Calculated properties

When Mg16TiSn7Ge8P32 (space group I-4) is calculated with r2SCANh, the heat of formation is -0.4 eV per atom.
We ran r2SCAN on NaCrTe2 (space group P-3m1) and found that its computed direct band gap is 1.16 eV.